First-principles data

demicheleite-(Cl) (BiSCl) [Pnma, no. 62] / HSE06 hybrid DFT / theoretical least direct gap 2.64 eV; vs lab value: band gap 1.89 eV (SbSI type)
NaMnCl3 [R-3] / DFT (PBE) / theoretical least direct gap 2.58 eV
RhBiO3 [Pnma, no. 62] / HSE06 hybrid DFT / theoretical least direct gap 1.98 eV
Nd2TeS2 [P-3m1, no. 164] / HSE06 hybrid DFT (remark: 4f levels left out) / theoretical least direct gap 2.78 eV / theoretical band gap with spin-orbit coupling 2.27 eV